Computed values

Crystal	System	Theory	Remark	Result
β-Si3N4(0001) bearing 6.0 NH2 groups and 6.0 NH groups per nm²	reaction N-Ti(NMe2)3* + NH3 → N-Ti(NH2)(NMe2)2* + HNMe2 (co-reactant's ligand exchange; following N-H* + Ti(NMe2)4 → N-Ti(NMe2)3* + HNMe2; the grafted Ti is bonded to one NH of the surface), slab model with a 1.50 nm² lateral cell	HSE06-D3(BJ)//r2SCAN+rVV10	not checked against measurements	adsorption energy prior to reaction, negative for binding -0.34 eV; E_rxn (separated products vs. separated reactants) -0.04 eV; E_rxn with the gaseous product still adsorbed, relative to the separated reactants 0.24 eV
gas-phase dissociation TaCl4(OiPr)⁻ → TaCl4 + OiPr⁻	-	ωB97M-V//ωB97X-D3(BJ)	not checked against measurements	fragmentation energy at 0 K 4.62 eV
bare Ru(0001) surface	full inhibitor layer of (3-aminopropyl)triethoxysilane (bound by APTES → SiC9H22NO3* + ½ H2), A = 1.57 nm², θ = 1.3 molecules nm⁻²	r2SCAN+rVV10	-	average N-Ru distance in the surface bonds 2.19 Å; average C-Ru distance in the surface bonds 2.17 Å; average O-Ru distance in the surface bonds 2.31 Å; mean net Bader charge of the largest adsorbed fragment per molecule -0.39 e; change in the cell's dipole moment from the uninhibited surface (positive if its positive end points outward) 2.18 e Å
amorphous TiO2 with 4.1 OH per nm²	H2 adsorbed on a full inhibitor layer of bis(dimethylamino)dimethylsilane (bound by SiMe2(NMe2)2 + H* → SiC4H12N* + C2H7N; 2.0 per nm²), 1.46 nm² cell	optB88-vdW//r2SCAN+rVV10	r2SCAN+rVV10 missed its lab check on layers' densities and losses; one patch of a glass that a learned potential made	non-dissociative adsorption energy (negative if bound) -0.09 eV